CrW3O12 [P1] | DFT (r2SCAN) | theoretical energy gap: 2.0 eV
Ba2HoReO6 [Fm-3m] | DFT (r2SCAN) | net magnetic moment excluding 4f moments: 0.00 μB per formula unit
C14H12Fe2N2O6 [P21/c] | r2SCAN+rVV10 | electron m* at 14° relative to the a–b plane normal: 3.2 m0 | effective mass of electrons at an angle of 14° to the crystallographic a axis: 13 m0
YFeTeO6 [P-31c] | r2SCAN+U | bulk modulus B0: 156 GPa
TaNi2Se3 [P21/m] | r2SCAN+rVV10 | NN Ni–Se separation: 2.34 Å | NN Ta–Se separation: 2.50 Å
CuP2O6 [C2/c] | r2SCAN shifted to the HSE06 gap | direct absorption onset at α = 1 μm⁻¹: 4.62 eV | theoretical energy difference ΔE (absorption onset minus band gap): 0.01 eV | direct absorption onset at α = 10 μm⁻¹: 5.22 eV | α at 589 nm (direct transitions only): 0.00 per μm | ideal solar conversion efficiency of a 0.5 micron thick PV cell without phonon-assisted absorption: 0.0 %
CeRu2Al10 [Cmcm] | DFT (r2SCAN) | interband contribution to ε2 at 0.5 eV: 52 | interband contribution to ε2 at 0.75 eV: 41 | interband contribution to ε2 at 1 eV: 33 | interband contribution to ε2 at 1.25 eV: 32 | interband contribution to ε2 at 1.5 eV: 32 | interband contribution to ε2 at 2 eV: 30
VPd2Au2 [I4/mmm] | DFT (r2SCAN) | NN V–Pd separation: 2.68 Å | shortest Au–Au distance: 2.81 Å